aluminum-doped 4H-SiC with a doping concentration of 10^18.1 cm⁻³, annealed at 1600 °C after growth at 1600 °C, an anion share of 1 and a hydrogen pressure of 10^−4 bar; our DFT code (r2SCAN) (remark: hydrogen from H2 or its compound with the anion, whichever gives it the lower chemical potential; an upper limit); decimal logarithm of the compensation charge density in cm⁻³ 12
Be-doped (10^16.87 cm⁻³) GaAs alloyed with 40% GaP and grown at 770 °C with an anion share of 0.5; HSE (33% exact exchange) defect energies in mass action (remark: an upper limit); decimal logarithm of the compensation charge density in cm⁻³ 12
Ge co-doped with B (10^20.21 cm⁻³) and C (10^15 cm⁻³) and grown at 450 °C; VASP (PBEsol with hybrid band edges) (remark: an upper limit); decimal logarithm of the compensation charge density in cm⁻³ 12
diamond (C) containing 10^19.4 B atoms/cm³, synthesized in 10^−1 bar of hydrogen at 1700 °C and subsequently heat-treated at 600 °C; HSE (25% exact exchange, 33% in cubic BN) defect energies in mass action (remark: hydrogen from H2 or its compound with the anion, whichever gives it the lower chemical potential; an upper limit); decimal logarithm of the compensation charge density in cm⁻³ 12
WSe2:As ([As] = 10^17.5 cm⁻³, growth temperature 1025 °C, anion share 0.25); VASP (PBEsol) (remark: an upper limit); decimal logarithm of the compensation charge density in cm⁻³ 12
WS2, doped with 10^20.65 cm⁻³ Ta, grown at 1100 °C with anion share 0.8; HSE06 defect energies with mass action (remark: an upper limit); decimal logarithm of the compensation charge density in cm⁻³ 12
ZnO, doped with 10^18.1 cm⁻³ Li, grown at 1150 °C with anion share 0.95 and 10^0 bar of hydrogen, annealed at 900 °C; our DFT code (r2SCAN) (remark: hydrogen from H2 or its compound with the anion, whichever gives it the lower chemical potential; an upper limit); decimal logarithm of the compensation charge density in cm⁻³ 12
SnO:Na ([Na] = 10^16.3 cm⁻³, growth temperature 400 °C, anion share 1); VASP (PBEsol with hybrid band edges) (remark: an upper limit); decimal logarithm of the compensation charge density in cm⁻³ 12